DFT results

Crystal & Space group & Method & Remark & Enthalpy of formation [eV per atom] \\
\hline
Ga3AlAs3Sb & R3m & mBEEF & doubtful: it includes the strain energy of another functional's geometry & -0.4 \\
ScHf2Zr4 & R-3m & DFT-HSE06 & doubtful: it includes the strain energy of another functional's geometry & 0.0 \\